Simulation summary

a-SiO2 (4.1 OH/nm²), reaction [C4H9O3P]H* + Hf(OtBu)4 → [C4H9O3P]Hf(OtBu)3* + tBuOH (Hf(OtBu)4 = tetrakis(tert-butoxo)hafnium) at a full inhibitor layer of butylphosphonic acid (bound by BuPO3H2 + OH* → PC4H10O3* + H2O; 3.4 per nm²), less one molecule per cell,, 1.45 nm² supercell / r2SCAN+rVV10 (remark: not checked against measurements; a chelated product may be lower; one patch of a glass that a learned potential made; the slab has a lower form) / reaction energy from the separated reactants to the adsorbed products: -2.19 eV / ΔE_rxn (separated reactants → separated products): -1.35 eV
hydroxylated α-Al2O3(0001), with 15.3 bridging OH per nm², F atom (bonded to W; accepting an H bond from O; one of 5 alike) of intact adsorbed WF6, coverage 0.73 per nm² / PBEsol ΔSCF on r2SCAN+rVV10 geometries (remark: its lab check passed, but had no case like this; a bond of the surface opens; less sure, as electrons probably drifted into a level that the hole pulls down) / F 1s BE (vs. E_vac of the adsorbate-free surface, one-point calibration to experiment): 689.31 eV
InGaZnO4 in a low-density amorphous state at 5.24 g/cm³, Zn atom (neighbours O at 1.91, 2.00 and 2.14 Å; H at 1.81 Å; nearest metal Ga at 2.83 Å; 1.81 Å from the defect) at an O vacancy holding one H (charge +1; as H on metal; the missing O was bonded to 1 In, 1 Ga and 1 Zn; nearest metals Zn at 1.9 Å, In at 2.2 Å, Zn at 2.7 Å, Ga at 2.9 Å and In at 3.2 Å) / HSE06 on r2SCAN geometries (remark: such values missed their lab check; a learned potential made the glass) / ⁶⁷Zn NMR quadrupolar coupling parameter C_Q: -22.8 MHz / asymmetry parameter of the nuclear quadrupole interaction: 0.73
MoCl adsorbed on Mo(110) with an N precoverage of 7.1 nm⁻², surface cell area 1.12 nm² / optB88-vdW//rev-vdW-DF2 (remark: the same calculation in rev-vdW-DF2 missed its lab check on clean surfaces) / formation energy (reference species: Mo(s), HCl(g), H2(g)): -1.08 eV / change in adsorbate binding energy from the clean surface (positive = weakened, negative = strengthened): -0.22 eV
adsorbate-free Ru(0001), Mo atom (in Cl2Mo; bonded to 2 Cl, and to 4 Ru of the surface) of the adsorbed product of the step MoCl3* → MoCl2* + Cl* (earlier: MoCl5 dissociates at its bond to Cl, then the fragment gives Cl to the face), surface concentration Γ = 0.99 nm⁻² / PBEsol ΔSCF on r2SCAN+rVV10 geometries (remark: not checked against measurements; the product may have lower forms; less sure for a transition metal in a compound) / Mo 3d5/2 core-level shift vs. Mo bonded to 6 C in gaseous molybdenum hexacarbonyl (adsorbate-free surface work function added): -1.58 eV
bilayer of PtSSe (S-Pt-Se from the bottom) on H-MoTe2 in AbA AcB stacking, stacking order: bottom → top, anions: uppercase, in-plane lattices: strained to match / r2SCAN+rVV10 (remark: not checked against measurements) / energy relative to AbA BaC stacking: 93.68 meV per unit cell / interlayer gap Δz between the interfacial atomic planes: 3.927 Å / electrostatic potential difference (vacuum above minus vacuum below): 571.2 mV
diamond cubic Si [Fd-3m], interstitial C diffusion, path: the lowest for long-range travel, charge 0 / GGA-PBEsol (remark: the same calculation in r2SCAN missed its lab check) / migration volume (positive if pressure raises the barrier): -5.2 Å^3 / strain derivative of the migration barrier for biaxial strain in the (001) plane (tensile positive), minimum over orientations: -83 meV/% / strain derivative of the migration barrier for biaxial strain in the (001) plane (tensile positive), maximum over orientations: 96 meV/% / smallest signed change in migration barrier per unit tensile strain over all orientations, uniaxial stress along [110]: -43 meV/% / maximum strain derivative of the migration barrier over orientations, uniaxial stress along [110] (tensile strain positive): 89 meV/%
Cl adatom on free-standing monolayer h-BN / r2SCAN+rVV10 / equilibrium charge state at midgap: -1 e
reaction CH3CF3(g) + e⁻ → CF3CH2⁺(g, rearranged) + H⁻(g) + e⁻, parent molecule: 1,1,1-trifluoroethane / r2SCAN-D4//ωB97X-D3(BJ) (remark: not checked against measurements) / thermochemical threshold at 0 K: 12.63 eV
bare (010) β-Ga2O3, surface O atom (bonded to H and 2 Ga; donating an H bond to O; 0.2 Å below the adsorbate-free surface's top heavy atom) beside reacted hexafluoroacetylacetone (enol) (split into C5HF6O2 (on Ga and O) and H (on O)), surface concentration Γ = 0.73 nm⁻² / r2SCAN on r2SCAN+rVV10 geometries (remark: the surface is metastable, as it has a lower form; other products may be lower) / atoms-in-molecules (AIM) charge on O in the ground state: -1.35 e / Bader atomic charge q(O) in the core-hole final state, hole charge counted: -0.84 e
hydroxylated monoclinic HfO2(001), with 7.6 bridging OH per nm², C atom (in C3H9Si; bonded to 3 H and Si; one of 3 alike) of reacted SiMe3Cl (split into C3H9Si (on O) and Cl (on Hf)), coverage 0.95 per nm² / r2SCAN ΔSCF on r2SCAN+rVV10 geometries (remark: its lab check passed, but had no case like this; other products may be lower) / C 1s BE (vs. E_vac of the adsorbate-free surface, one-point calibration to experiment): 288.86 eV
Re3As7 (rhenium arsenide) [Im-3m], r2SCAN lattice parameters and atomic positions / r²SCAN / ρ₀λ product (constant mean free path approximation): 32.8 ×10⁻¹⁶ Ω m²
Mo–Pt pair (neutral atoms, isolated), lowest-lying state found, unrestricted orbitals / scalar-relativistic Hartree-Fock (remark: unlike r2SCAN's) / N_α − N_β at R = 0.45 Å: 4 / N_α − N_β at R = 0.6 Å: 6 / N_α − N_β at R = 0.7 Å: 6
substitutional P on the Si site 0.5 Å below the Si/Ti-terminated C54-TiSi2(131) surface, lattice constants ordered a < b < c / BEEF-vdW on rescaled rev-vdW-DF2 geometries (remark: the same calculation in rev-vdW-DF2 missed its lab check on pure metals) / substitution energy of P for Si (P referenced to gas-phase PH3 minus 3/2 H2, Si to solid Si): -0.73 eV / segregation energy relative to the equivalent site 4.6 Å below the surface (negative if this site is favored): -0.17 eV
Zn0.67Mg0.33O:Se (wurtzite, 8.33% of anion sites substituted), zero external stress, random alloy modelled by one Zn32Mg16O44Se4 SQS, no domain walls / LDA (remark: the same calculation in r2SCAN+rVV10 missed its lab check) / piezoelectric charge coefficient (d33): 14.1 pm/V / piezoelectric charge coefficient (d31): -6.6 pm/V / piezoelectric charge coefficient (d15): -11.9 pm/V / effective piezoelectric coefficient d33,f of a clamped film along c: 7.20 pm/V
Si dangling bond (two Si and one O back bonds) near the interface of Hf0.5Zr0.5O2 on Si(001) with a SiO2 interlayer, 0.5 Å into the Si from interface 4, the lower (001) face of Si against SiO2, total charge 0, reaction: Si• + H2 → Si-H + H / r2SCAN + harmonic transition-state theory (remark: one path at one site in one model; the released atom ends up bonded, not free; only H's modes are counted; no tunnelling; the same calculation in HSE06 missed its lab check) / hydrogen/deuterium rate ratio of the forward reaction at 125 °C: 4.3 / hydrogen/deuterium rate ratio of the forward reaction at 400 °C: 2.7 / k_H/k_D for the reverse reaction at 125 °C: 4.1 / k_H/k_D for the reverse reaction at 400 °C: 2.2
BO* dissociation to B* and O* on the Al-terminated Al3Ta(110) surface / rev-vdW-DF2 / stretched B-O bond length in the TS geometry (bond breaking): 2.36 Å / modulus of the imaginary harmonic frequency of the transition structure on a rigid slab: 149 cm^-1 / transition-state net Bader charge of the adsorbate: -3.27 e / change in forward activation energy on including zero-point energy: -0.04 eV
the reaction Al(CH3CH(CH2)CH3)Cl2* → AlCl2* + CH3CH(CH2)CH3* on Al/Ni-terminated NiAl(110) / harmonic transition-state theory on r2SCAN+rVV10//rev-vdW-DF2 (remark: the same calculation in rev-vdW-DF2 missed its lab check on barriers) / log10 k_fwd (s⁻¹) at 200 °C: 5.1 / log10 k_fwd (s⁻¹) at 300 °C: 6.4 / log10 k_fwd (s⁻¹) at 400 °C: 7.4 / log10 of the reverse rate coefficient in s⁻¹ per surface site at 300 °C, for unit coverages of the reacting species: 9.5 / common logarithm of the reaction probability per molecule striking the surface from the gas at 300 °C: 0.0
gas-phase reaction AlMe2(vinyl) → AlMe2 + vinyl / ωB97M(2)//PBE0-D3(BJ) (remark: not checked against measurements) / bond dissociation enthalpy, ΔH_298: 390.1 kJ/mol
the reaction BH2Cl* → BH2* + Cl* on Rh(111) / rev-vdW-DF2 (remark: not checked against measurements) / reaction energy E_rxn, non-interacting separate adsorbates: -0.38 eV
polar orthorhombic (Pca21) ZrO2, (101) film at +2% biaxial strain / r²SCAN (remark: not checked against measurements) / lattice constant a: 5.299 Å / cell length b: 5.173 Å / cell length c: 5.103 Å
Al [Fm-3m], (111) cleavage with F occupying interstitial sites on the fracture plane, 3.63 F atoms/nm² (1 per 4 primitive in-plane cells), charge-neutral supercell, cleavage plane between atomic layers 2.30 Å apart, F in the crystal prior to cleavage / r²SCAN / Bader charge on F: -1.14 e / shortest F-Al interatomic distance: 1.963 Å / dilation normal to the plane of the sheet: 0.31 Å